First-principles data

Within DFT (r2SCAN), the C_{O}–C_{O} pair in monoclinic HfO2 (remark: a level of C_O–C_O may be missing) is found to have a pairing energy ((C_{O}–C_{O})[2+] formed from C_{O}[+] + C_{O}[+], energy cost of separating the pair) of 6.25 eV, a pairing energy ((C_{O}–C_{O})[+] formed from C_{O}[0] + C_{O}[+], energy cost of separating the pair) of 5.80 eV, a pairing energy ((C_{O}–C_{O})[0] formed from C_{O}[-] + C_{O}[+], energy cost of separating the pair) of 4.79 eV, a pairing energy ((C_{O}–C_{O})[-] formed from C_{O}[2-] + C_{O}[+], energy cost of separating the pair) of 3.75 eV, a pairing energy ((C_{O}–C_{O})[2-] formed from C_{O}[-] + C_{O}[-], energy cost of separating the pair) of 2.28 eV and a pairing energy ((C_{O}–C_{O})[4-] formed from C_{O}[2-] + C_{O}[2-], energy cost of separating the pair) of -1.06 eV.

The O_{i}–Li_{i} pair in diamond cubic Si was studied in hybrid DFT (HSE06), where its pairing energy ((Li_{i}–O_{i})[+] formed from Li_{i}[+] + O_{i}[0], energy cost of separating the pair) equals 0.40 eV.

Within hybrid DFT (HSE06), the H_{i}–Si_{As} pair in cubic BAs is found to have a pairing energy (Fermi energy at the valence band edge, energy cost of separating the pair) of 1.67 eV, a pairing energy (Fermi energy at mid-gap, energy cost of separating the pair) of 1.39 eV, a pairing energy (Fermi energy at the conduction band edge, energy cost of separating the pair) of -0.34 eV and a pairing energy (neutral defects, energy cost of separating the pair) of 2.30 eV.

The V_{B}–C_{B} pair in BN (space group F-43m, cubic) was studied in DFT (r2SCAN), where its pairing energy ((C_{B}–V_{B})[+] formed from C_{B}[+] + V_{B}[0], energy cost of separating the pair) equals 0.20 eV, its pairing energy ((C_{B}–V_{B})[0] formed from C_{B}[+] + V_{B}[-], energy cost of separating the pair) equals 1.26 eV and its pairing energy ((C_{B}–V_{B})[-] formed from C_{B}[+] + V_{B}[2-], energy cost of separating the pair) equals 1.85 eV.

Within hybrid DFT (HSE06), the Zn_{Al}–Mg_{Al} pair in wurtzite AlN (space group P6_3mc, hexagonal) is found to have a pairing energy (Fermi energy at the valence band edge, energy cost of separating the pair) of 0.17 eV, a pairing energy (Fermi energy at mid-gap, energy cost of separating the pair) of -0.62 eV, a pairing energy (Fermi energy at the conduction band edge, energy cost of separating the pair) of -0.62 eV and a pairing energy (neutral defects, energy cost of separating the pair) of 0.13 eV.

Cl on O's site next to interstitial O in monoclinic ZrO2 (space group P21/c) was studied in hybrid DFT (HSE06) (remark: Cl_O–O_i(+5) has rearranged away from the named sites; the host may rearrange around Cl_O–O_i(+5); Cl_O–O_i(+5) may not be converged; the host may rearrange around Cl_O(+3)), where its pairing energy ((Cl_{O}–O_{i})[5+] formed from Cl_{O}[3+] + O_{i}[2+], energy cost of separating the pair) equals 0.05 eV.

Within hybrid DFT (HSE06), the V_{Sc}–Zr_{Sc} pair in cubic Sc2O3 (remark: the host may rearrange around Zr_Sc–v_Sc(+2); the host may rearrange around v_Sc(+1)) is found to have a pairing energy ((Zr_{Sc}–V_{Sc})[2+] formed from Zr_{Sc}[+] + V_{Sc}[+], energy cost of separating the pair) of 0.17 eV.

Within DFT (r2SCAN), the H_{i}–V_{Hf} pair in HfSiO4 (space group I4_1/amd, tetragonal) (remark: v_Hf(-4) may not be converged) is found to have a pairing energy ((V_{Hf}–H_{i})[3-] formed from V_{Hf}[4-] + H_{i}[+], energy cost of separating the pair) of 3.13 eV.

Within hybrid DFT (HSE06), Zn on Ga's site next to interstitial F in wurtzite GaN (space group P63mc) (remark: Zn_Ga–F_i(+1) can rearrange into a lower defect; Zn_Ga–F_i can rearrange into a lower defect; F_i can rearrange into a lower defect) is found to have a pairing energy ((Zn_{Ga}–F_{i})[+] formed from Zn_{Ga}[0] + F_{i}[+], energy cost of separating the pair) of 0.62 eV.

Within hybrid DFT (HSE06), the Hf_{Al}–Ga_{Al} pair in θ-Al2O3 is found to have a pairing energy (Fermi energy at the valence band edge, energy cost of separating the pair) of -0.02 eV, a pairing energy (Fermi energy at mid-gap, energy cost of separating the pair) of -0.02 eV, a pairing energy (Fermi energy at the conduction band edge, energy cost of separating the pair) of 0.73 eV and a pairing energy (neutral defects, energy cost of separating the pair) of 0.06 eV.

Within PBE0, the Mg_{Hf}–Ga_{Hf} pair in HfZrO4 (space group Pc, monoclinic) (long-range-ordered alloy) (remark: the host may rearrange around Ga_Hf–Mg_Hf(0); the host may rearrange around Mg_Hf(0)) is found to have a pairing energy ((Ga_{Hf}–Mg_{Hf})[0] formed from Ga_{Hf}[0] + Mg_{Hf}[0], energy cost of separating the pair) of 1.08 eV.

The S_{O}–Ge_{Ga} pair in monoclinic Ga2O3 was studied in hybrid DFT (HSE06) (remark: Ge_Ga–S_O(+5) may not be converged; the host may rearrange around Ge_Ga–S_O(+5); S_O(+4) may not be converged; the host may rearrange around S_O(+4)), where its pairing energy ((Ge_{Ga}–S_{O})[5+] formed from Ge_{Ga}[+] + S_{O}[4+], energy cost of separating the pair) equals -1.65 eV.

The V_{Si}–As_{Si} pair in 4H-SiC was studied in DFT (r2SCAN) (remark: As_Si–v_Si can rearrange into a lower defect; v_Si can rearrange into a lower defect), where its pairing energy ((As_{Si}–V_{Si})[-] formed from As_{Si}[+] + V_{Si}[2-], energy cost of separating the pair) equals 1.06 eV and its pairing energy ((As_{Si}–V_{Si})[2-] formed from As_{Si}[+] + V_{Si}[3-], energy cost of separating the pair) equals 1.44 eV.

The P_{Si}–P_{Ge} pair in zinc-blende SiGe (space group F-43m, cubic) (long-range-ordered alloy) was studied in hybrid DFT (HSE06) (remark: P_Ge–P_Si can rearrange into a lower defect; P_Si(+1) can rearrange into a lower defect), where its pairing energy ((P_{Ge}–P_{Si})[+] formed from P_{Ge}[+] + P_{Si}[+] + e⁻, energy cost of separating the pair) equals -0.01 eV and its pairing energy ((P_{Ge}–P_{Si})[0] formed from P_{Ge}[+] + P_{Si}[+] + 2 e⁻, energy cost of separating the pair) equals 0.56 eV.

Li on Zn's site next to a vacancy of Ga in InGaZnO4 (space group P2/m) (an ordered alloy) was studied in DFT (r2SCAN) (remark: Li_Zn–v_Ga(-4) can rearrange into a lower defect; Li_Zn–v_Ga(-4) may not be converged; Li_Zn–v_Ga can rearrange into a lower defect; v_Ga can rearrange into a lower defect), where its pairing energy ((Li_{Zn}–V_{Ga})[4-] formed from Li_{Zn}[-] + V_{Ga}[3-], energy cost of separating the pair) equals -1.14 eV.

The Ga_{Si}–C_{O} pair in quartz (SiO2) (space group P3_221, trigonal) was studied in PBE0 (remark: C_O–Ga_Si can rearrange into a lower defect), where its pairing energy ((C_{O}–Ga_{Si})[0] formed from C_{O}[+] + Ga_{Si}[-], energy cost of separating the pair) equals 2.63 eV, its pairing energy ((C_{O}–Ga_{Si})[-] formed from C_{O}[0] + Ga_{Si}[-], energy cost of separating the pair) equals 0.12 eV and its pairing energy ((C_{O}–Ga_{Si})[2-] formed from C_{O}[-] + Ga_{Si}[-], energy cost of separating the pair) equals -0.72 eV.